Computed values

Stillinger-Weber (force field) run on Cd2HgS2Se (P3m1) finished: bulk modulus = 61 GPa
HSE06@PBE run on rhombohedral HgCdS₂ (R3m, rhombohedral), +0.5% uniaxial strain along [11-20] finished: theoretical smallest direct gap = 0.963 eV
MACE-MPA-0 (machine-learned potential) run on BaCuTeF (P4/nmm) finished: volume = 23.8 Å³ per atom
PET-MAD-S 1.6 (machine-learned potential) run on NaCl-type BaS, +1% uniaxial strain along [001] finished: energy relative to the unstrained cell = 0.931 meV/atom, uniaxial stress, positive in tension = 0.879 GPa
DFT-PBEsol run on hexagonal AlCr₄N₃ (P6₃/mmc, hexagonal), on the lattice of Ti4AlN3 finished: magnetic moment = 1.03 μB per atom
DFT-PBE run on cubic AlZnCo (F-43m, cubic) finished: bulk modulus = 115 GPa
GFN1-xTB (tight binding) run on beta-V₂N (P-31m, trigonal), -0.5% uniaxial strain along [11-20] finished: energy relative to the unstrained cell = 0.067 meV/atom, uniaxial stress, positive in tension = -0.867 GPa
DFT-r2SCAN run on rhombohedral Nb₂Ta₃C₅ (R-3m, rhombohedral), +1% biaxial strain in the (0001) plane finished: volume = 11.4 Å³ per atom
DFT-PBE run on orthorhombic WZr (Cmmm, orthorhombic) finished: bulk modulus = 170 GPa
DFT-PBEsol run on RuNiSi2 (P21), -2% uniaxial strain along [010] finished: volume = 11.9 Å³ per atom
MACE-MPA-0 (machine-learned potential) run on monoclinic Pd₂TiTaSi₄ (Pm, monoclinic), at 5 GPa finished: volume = 14.3 Å³ per atom
DFT-PBE run on hexagonal PbBaP (P-6m2, hexagonal) finished: density = 6.351 g/cm³, mean distance to the nearest neighbour = 3.129 Å, lattice constant a = 4.945 Å, lattice constant c = 4.636 Å, mean distance from the Ba site to its 12 nearest neighbours = 3.677 Å
DFT (LDA) run on tetragonal Ga₂Ir₂Ce (I4/mmm, tetragonal) (remark: doubtful) finished: density of states within about 0.2 eV of the Fermi level = 1.252 states/eV per atom, spin polarisation near the Fermi level = 35.80 %
HSE06@PBE run on triclinic Al₂Ga₃InP₂As₄ (P1, triclinic), +2% uniaxial strain along [100], other dimensions held finished: theoretical smallest direct gap = 1.659 eV
DFT-PBE run on hexagonal ScN (P6₃/mmc, hexagonal), -0.75% biaxial strain in the (0001) plane finished: hole mass (harmonic mean over directions) = 0.337 m_e, energy relative to the unstrained cell = 1.732 meV/atom, mean in-plane stress, positive in tension = -2.588 GPa
DFT-PBEsol run on PdAuPb4Sb4 (C222) finished: volume = 26.4 Å³ per atom